O on C's site next to Si on C's site in 4H-SiC [P63mc] (4H polytype, charge +1, spin 1/2, on the hexagonal site of C and the quasi-cubic site of C, about Cs symmetry, nucleus: Si with 3 C at 1.87 Å, with the most spin) was studied in DD-PBE0 on HSE06 geometries (remark: this charge is never the stable one), where its net spin on the atom (in its Voronoi cell) equals 0.459 electrons.

Within rev-vdW-DF2, the reaction Mo((CH3)3CN)2(N(CH3)2)2* → Mo((CH3)3CN)2(CH3NCH2)(N(CH3)2)* + H* on Mo(321) precovered with 1.8 (CH3)3CN per nm² (cell cross-section 1.67 nm^2) is found to have a C-H distance in the transition state (breaking bond) of 1.53 Å, a magnitude of the transition state's imaginary frequency (rigid slab) of 1044 cm-1, a net Bader charge on the adsorbate in the transition state of -1.89 e and a zero-point correction to the forward barrier of -0.27 eV.

Within r²SCAN+rVV10, a t-Hf0.5Zr0.5O2 (101) slab in vacuum (P42/nmc, 6 cation layers) (indexed on a 3.6 × 3.6 × 5.2 Å cell, Hf and Zr in alternate planes, with 2 H2O taken up on each face, doped with 2 La for Hf and 1 O vacancy per 45 Å² cell, dopants in the second cation layer at the face with the higher vacuum level before doping) (remark: not checked against measurements) is found to have a solution energy (taking up hexagonal La2O3 and giving off monoclinic HfO2) of -0.166 eV per La.

Mg on Ga's site next to Mn on Ga's site in wurtzite GaN [P63mc] (charge -1, spin 2, about Cs symmetry, nucleus: Ga with 4 N at 1.93 to 1.95 Å, 3.18 Å from the atom with the most spin, mean of 2 alike) was studied in hybrid DFT (HSE06) (remark: the isotropic part lacks core polarization), where its isotropic ⁶⁹Ga hyperfine coupling a equals 14.0 MHz and its axial ⁶⁹Ga hyperfine coupling b (A∥ = a + 2b) equals 0.86 MHz.

the reaction SiBrI3* → SiBrI2* + I* on Si-terminated ZrSi2(021) (axes c < a < b) was studied in harmonic transition-state theory on r²SCAN+rVV10//rev-vdW-DF2 (remark: the same calculation in rev-vdW-DF2 missed its lab check on barriers; an adsorbed state has a lower form, perhaps behind a barrier; no saddle, as the path falls straight to the products), where its log10 of the forward rate constant in s⁻¹ (200 °C) equals 13.0, its log10 of the forward rate constant in s⁻¹ (300 °C) equals 12.9 and its log10 of the forward rate constant in s⁻¹ (400 °C) equals 12.7.

The band of the antisymmetric Mo-F stretch of F bonded to Mo (the lower in wavenumber of 2 such; one mode per cell) at the reacting site after the step MoF6 → MoF5* + F* on clean Ir(111) surface (supercell cross-section 1.0 nm²) was studied in DFT-PBEsol (remark: such values missed their lab check in r2SCAN+rVV10; the product may have lower forms), where its harmonic wavenumber equals 640 cm-1.

Within HSE06 on r²SCAN+rVV10 geometries, Se-substituted 2H-WS2 (P63/mmc, 6.25% of the S sublattice, 2.3×10²¹ dopants/cm³) (layered bulk crystal, periodic neutral dopants, pristine r2SCAN+rVV10 cell, no SOC) (remark: this method missed its lab check) is found to have a calculated change in the band gap on doping (between the host-like band edges) of -0.033 eV.

SiHMe3 adsorbed on bare hexagonal La2O3(0001) (non-dissociative adsorption, θ = 0.83 nm⁻²) was studied in r²SCAN+rVV10 (remark: at best metastable, as a reacted form is lower in r2SCAN+rVV10), where its net Bader charge on the adsorbate equals -0.01 e and its vacuum level shift on adsorption equals -0.26 eV.

Within HSE06 on r²SCAN geometries, an O atom (bonded to 1 In and 2 Zn; 3.20 Å from the defect) at interstitial H (charge -1; as H on metal; nearest metals In at 1.8 Å, Zn at 2.6 Å, In at 3.1 Å, Zn at 3.1 Å and Zn at 3.1 Å) in indium zinc oxide (amorphous, 1 In per 1 Zn) (remark: such values missed their lab check; a learned potential made the glass; usually not the lowest form at this charge) is found to have a quadrupole coupling C_Q of ¹⁷O of 5.35 MHz.

Within ωB97M-V/SMD//B3LYP-D4, transition state 1 in the aqueous-phase Si–O scission of the SiO2 model cluster Si(OH)2F-OSi(OH)3 by H3PO4 (4 further explicit waters, etchant at 1 mol/L, associative path; at this point: Si-O forms and H transfer) is found to have a Si-O Wiberg bond order (bond to the leaving group) of 0.71, an intrinsic atomic orbital charge on the central Si of 1.97 e, an intrinsic atomic orbital charge on the leaving O of -1.02 e and a Si-O Wiberg bond order (forming bond) of 0.22.

Within PBE0-D3(BJ)/SMD//B3LYP-D4 with no outer waters and a literature proton hydration energy, the aqueous equilibrium [Mn(C2O4)(H2O)4] ⇌ [Mn(C2O4)(OH)(H2O)3]⁻ + H⁺ (ligand, in any protonation state: oxalate) (remark: the same calculation in ωB97M-V/SMD missed its lab check; the method's mean absolute error on like measurements is 4.1 log units) is found to have a pKa at 25 °C of 14.1.

Within r²SCAN+rVV10, the band of the Mo-Cl stretch of Cl bonded to Mo (one mode per cell) at the reacting site after the step O-MoCl4* + BEt3 → O-MoEtCl3* + BEt2Cl (earlier: MoCl5 binds at O-H and loses Cl as HCl) on α-cristobalite SiO2(101) surface with 4.9 single silanol groups per nm² (supercell cross-section 1.6 nm²) (remark: the product may have lower forms; less sure, as it couples to atoms that were held) is found to have a share of the named motion in the band of 76 %.